Calculated properties

A F$_{\mathrm{O}}$ center (site 3 of 4) in BaGa$_{4}$O$_{7}$ in No. 15 (1 in 14) was studied in DFT-r2SCAN, where its substitution energy E$_{sub}$ equals 1.08 eV.
The (110) surface of Ca2Mg3Y in P4/mmm (8.1 Å film) was studied in DFT-r2SCAN, where its electronic density of states near the Fermi level (within about 0.2 eV) equals 1.110 states/eV per atom.
Co$_{3}$AgCu$_{2}$ in No. 6 was studied in DFT-r2SCAN, where its incompressibility equals 159 GPa.
Ca$_{4}$Au$_{5}$In in No. 123 was studied in DFT-r2SCAN, where its unit-cell edge length a equals 3.603 angstrom, its c-axis length equals 17.57 angstrom, its density equals 9.173 g/cm3, its nearest-neighbor distance averaged over all atoms equals 3.082 angstrom and its minimum interatomic distance equals 3.004 angstrom.
As substituting for Al (next to 3 C) in Al6C3N2 in R-3m (1 in 18) was studied in TM (remark: doubtful: the moment doesn't fit the electron count, so bands are partly filled on this k-mesh), where its total magnetization of the cell equals 0.700 μ_B and its largest atomic spin magnetic moment equals 0.018 μ_B.
Within HISS, a MgCdZn$_{2}$Se$_{4}$(010) slab in No. 8 (8.2 Å film) is found to have a calculated lowest direct bandgap of 3.265 eV.
A neutral V$_{\mathrm{Ir}}$ center in Mg$_{2}$NbIr in No. 216 (64-atom cell) was studied in DFT-HSE06, where its calculated maximum gap around the Fermi energy equals 0.416 eV and its calculated E$_{gap}$ (HOMO-LUMO) equals 0.000 eV.
K$_{3}$NbO$_{2}$SeS in No. 8 was studied in DFT-r2SCAN, where its electron effective mass m* equals 1.23 m_0.
Within r2SCAN+rVV10, La$_{2}$Ti$_{2}$O$_{7}$ in No. 12 (remark: doubtful) is found to have a harmonic mean of the directional hole effective masses of 1.560 m_0.
a CoNi$_{4}$Si$_{10}$(101) slab in No. 87 (9.1 Å film) was studied in vdW-DF-C09, where its electronic density of states near the Fermi level (within about 0.2 eV) equals 0.366 states/eV per atom.
Pd4AgAu3Zn2 in Amm2 was studied in PET-OMAD-S (machine-learned potential), where its transverse elastic wave velocity in the polycrystal equals 1.837 km s⁻¹ and its θ$_{D}$ from the mean sound velocity equals 249.4 K.
Within PBEsol+DMFT, Ag substituting for Ni (site 3 of 4) in Co4Ni2Cu in P3m1 (25% Ag) is found to have a highest long-lived on-site d-electron moment in the paramagnetic (PM) phase of 1.080 μ_B and a max. instantaneous d moment of 1.682 μ_B.
Within DFT-PBEsol, an Au$_{3}$Cu$_{3}$Ga(0001) slab in No. 176 (6.7 Å film) is found to have a work function Φ of 5.11 eV.
Within HISS, a N$_{\mathrm{S}}$ center (site 6 of 6) in NbSnS$_{3}$Se in No. 156 (1 in 18) is found to have an electronic density of states near the Fermi level (within about 0.4 eV) of 0.275 states/eV per atom.
Within DFT (LDA), BaSr$_{2}$Ag$_{3}$O$_{6}$ in No. 12 is found to have a volume per atom of 14.7 A^3/atom.
Within HISS, YCo$_{2}$In in No. 51 is found to have an electronic density of states near the Fermi level (within about 0.2 eV) of 0.222 states/eV per atom, a spin polarisation of the electronic states near the Fermi level of 41.24 % and a largest atomic spin magnetic moment of 2.131 μ_B.
Hg substituting for Na in NaTlO2 in I41/amd (1 in 8) was studied in DFT-PBEsol, where its substitution energy E$_{sub}$ equals 2.64 eV.
Within DFT-PBEsol, HfWO$_{4}$ in No. 109 is found to have an elastic stiffness c33 of 372.4 GPa, an elastic stiffness c44 of 90.23 GPa, a Poisson's ratio (Voigt–Reuss–Hill average) of 0.341, a polycrystalline P-wave velocity of 6.109 km s⁻¹, a transverse elastic wave velocity in the polycrystal of 2.998 km s⁻¹ and a θ$_{D}$ from the mean sound velocity of 440.7 K.
A neutral V$_{\mathrm{Al}}$ center (next to 3 P and 1 Sb) in In$_{3}$Al$_{3}$P$_{5}$Sb in No. 8 (36-atom cell) was studied in DFT-r2SCAN, where its mean outward NN displacement Δr around the defect equals -0.503 angstrom and its greatest distance moved by any host atom equals 2.191 angstrom.
Sn substituting for Mg in MgMnP in P4/nmm (1 in 8) was studied in PET-OMat-S (machine-learned potential), where its substitution energy E$_{sub}$ equals 1.59 eV.
Within DFT-HSE06, PdGe3P2 in P1 is found to have an electronic density of states near the Fermi level (within about 0.4 eV) of 0.091 states/eV per atom.
Y substituting for Ba in Ba6Pt2Au in P-31m (1 in 18) was studied in DFT-r2SCAN, where its unit-cell edge length a equals 7.990 angstrom, its c-axis length equals 7.605 angstrom, its ⟨d$_{NN}$⟩ (dopant site, 3-fold coordination) equals 2.819 angstrom and its relative variation of the volume per atom equals -2.119 %.
Hf substituting for Sc in Sc2Pd4ZnIn in R-3m (1 in 8) was studied in DFT-HSE06, where its electronic density of states near the Fermi level (within about 0.4 eV) equals 0.412 states/eV per atom.
Within DFT-PBEsol, Zr$_{4}$Ti$_{3}$Mn$_{5}$V$_{4}$ in No. 107 is found to have a volume per atom of 14.6 A^3/atom.